Measurements on SiO2 (P3221) find a bulk modulus of 36.6 GPa (quartz, isotropic polycrystalline average). At the rigid-ion Morse (force field) level, alpha-quartz SiO2 (P3221) shows a bulk modulus of 38 GPa. At the PBEsol level, YNiAl<sub>2</sub> (Cmmm) shows a bulk modulus of 97 GPa.